Simulation summary

PBEsol run on W3NiB4 [Cm] finished: volume per atom = 10 Å³/atom